According to optB88-vdW, In substituting for Hf in orthorhombic HfSnS4 (Imma) (1 in 4) (remark: doubtful: it includes the strain energy of another functional's geometry) has a substitution energy E_sub of 4.38 eV.
According to PBEsol, tetragonal Ni4BC (I422) has a near-Fermi-level density of states (DOS, window half-width ≈ 0.4 eV) of 0.589 states/eV per atom and an alloy formation enthalpy from the I4/mcm parent compounds Ni2B and Ni2C of -0.779 meV per atom.
At the r2SCAN+D4 level, the (11-20) surface of SrHOI (P63mc) (6.3 Å film) shows a surface formation energy of 0.39 J m-2.
According to PBEsol, a film, in (10-10) orientation, of V2W (about 11 Å thick ({211} on the underlying cubic axes)) has a near-Fermi-level density of states (DOS, window half-width ≈ 0.2 eV) of 1.307 states/eV per atom.
At the r2SCAN+rVV10+SOC level, Ta3In (P4/mmm) shows a cell volume per atom of 18.5 Å3/atom.
According to LDA, a (100)-oriented surface of monoclinic Zn6S5Te (C2) (17.4 Å film) (remark: doubtful: it includes the strain energy of another functional's geometry) has a surface formation energy of 0.59 J m-2.
According to PBEsol, monoclinic Sc5ZrN6 (C2/m) has a compression modulus of 223 GPa.
At the HSE06 level, Br substituting for Cl (next to 1 Mn) in Rb2MnCl4 (I4/mmm) (1 in 16) shows a calculated widest DOS gap near the Fermi level E_F of 5.166 eV, a calculated energy separation between the highest filled and lowest empty states of 5.166 eV, a total magnetization of the cell of 0.000 μ_B and a maximum spin magnetic moment on a single atom of 4.593 μ_B.
At the HSE06@PBE level, K substituting for Cs in tetragonal ordered Cs0.5Rb0.5H (P4/mmm) (1 in 8) shows a calculated widest DOS gap near the Fermi level E_F of 3.175 eV and a calculated energy separation between the highest filled and lowest empty states of 3.175 eV.
At the MACE-MPA-0 (machine-learned potential) level, tetragonal NbCoSi (P4/nmm) shows a single-crystal elastic constant C44 of 109.8 GPa, a ν_VRH of 0.277, an isotropic aggregate V_P of 6.777 km/s, a polycrystalline shear wave velocity of 3.764 km/s and an elastic-constant Debye temperature T_D of 522.8 K.
At the r2SCAN level, a neutral vacancy on the Ag sublattice (site 1 of 3) in monoclinic Ba6Ag5Ga (C2/m) (24-atom cell) shows a near-Fermi-level density of states (DOS, window half-width ≈ 0.4 eV) of 0.790 states/eV per atom.
According to PBEsol, Mn4Ni5PdCu2 (I4mm) has a cell volume per atom of 11.8 Å3/atom.
At the DD-PBE0 level, a neutral Br interstitial in trigonal NaSrLaBr6 (P3) (27-atom cell) shows a calculated widest DOS gap near the Fermi level E_F of 2.700 eV, a calculated energy separation between the highest filled and lowest empty states of 2.667 eV, a total magnetization of the cell of 1 μ_B and a maximum spin magnetic moment on a single atom of 0.478 μ_B.
According to rev-vdW-DF2, monoclinic SbSe2 (C2/m) has a harmonic mean of the directional hole effective masses of 0.188 m_e.
At the PBEsol level, the (001) surface of Nb2VAu2 (I4/mmm) (15.2 Å film) shows a near-Fermi-level density of states (DOS, window half-width ≈ 0.2 eV) of 0.818 states/eV per atom.
At the HSE06 level, a (110)-oriented surface of L21 ScNi2Al (4.2 Å film) (remark: doubtful: it includes the strain energy of another functional's geometry) shows a surface formation energy of 1.41 J m-2.
At the r2SCAN level, neutral Al on the As site (site 1 of 2) in orthorhombic In2Al2NAs3 (Amm2) (32-atom cell) shows a near-Fermi-level density of states (DOS, window half-width ≈ 0.4 eV) of 0.147 states/eV per atom.
At the PBEsol+DMFT level, neutral Zn on the Cr site in rhombohedral Zn2Cr3AlSe8 (R-3m) (28-atom cell) shows a largest persistent d-electron local moment in the paramagnet of 3.246 μ_B and a max. d-shell μ_inst of 3.447 μ_B.
According to DD-PBE0, delafossite CuAlO2 (R-3m) has a calculated band-gap energy of 3.68 eV.
According to r2SCAN+rVV10, Cu substituting for Mn in cubic TiMoMn4 (F-43m) (1 in 16) has a substitution energy E_sub of 0.24 eV.
At the r2SCAN level, a (010)-oriented surface of orthorhombic W2TiVO8 (Imm2) (10.1 Å film) shows a near-Fermi-level density of states (DOS, window half-width ≈ 0.2 eV) of 0.361 states/eV per atom, a spin polarisation near the Fermi level of 31.63 % and a maximum spin magnetic moment on a single atom of 1.698 μ_B.
According to HSE06, a neutral vacancy on the Zn sublattice (site 2 of 2) in tetragonal Zn2SiGeP4 (I-4) (40-atom cell) has a calculated widest DOS gap near the Fermi level E_F of 1.596 eV and a calculated energy separation between the highest filled and lowest empty states of 0.000 eV.
According to HSE06, Hg substituting for Zn (site 3 of 4) in rhombohedral ordered ZnS0.75Se0.25 (R3m) (1 in 16) has a calculated widest DOS gap near the Fermi level E_F of 2.536 eV and a calculated energy separation between the highest filled and lowest empty states of 2.536 eV.
At the LDA level, a (110)-oriented surface of cubic TiIrCuAl (F-43m) (10.7 Å film) (remark: doubtful: it includes the strain energy of another functional's geometry) shows a surface formation energy of 2.05 J m-2.
According to LDA+U, tetragonal Tl2CuCl2Br2 (I4/mmm) has a near-Fermi-level density of states (DOS, window half-width ≈ 0.4 eV) of 0.418 states/eV per atom.
According to PBEsol, a neutral vacancy on the Ta sublattice (site 6 of 7) in trigonal ordered Ta1.75Nb0.25N (P3m1) (48-atom cell, from the pure elements) has an energy of formation of 2.75 eV.
According to HSE06, a neutral C vacancy (site 2 of 3) in Sc8C5 (C2/m) (26-atom cell, Sc-rich) (remark: doubtful: it includes the strain energy of another functional's geometry) has an energy of formation of 0.34 eV.
According to HISS, a (001)-oriented surface of tetragonal Co8Ga (I4/mmm) (3.5 Å film) (remark: doubtful: it includes the strain energy of another functional's geometry) has a surface formation energy of 1.50 J m-2.
According to r2SCAN, a (11-20)-oriented surface of trigonal RbNaTeBr6 (P312) (14.7 Å film) has a conduction band minimum below the vacuum level of 4.75 eV.
According to r2SCAN, a (11-20)-oriented surface of rhombohedral TiVC (R3m) (7.5 Å film) has a near-Fermi-level density of states (DOS, window half-width ≈ 0.2 eV) of 0.855 states/eV per atom.
At the vdW-DF2 level, orthorhombic AuAlS2 (Ibam) shows a formation energy of -0.95 eV/atom.
At the HSE06 level, Br substituting for Se (site 1 of 5) in a sheet of NbW4S5Se5 (1 in 10) shows a calculated widest DOS gap near the Fermi level E_F of 1.738 eV and a calculated energy separation between the highest filled and lowest empty states of 0.000 eV.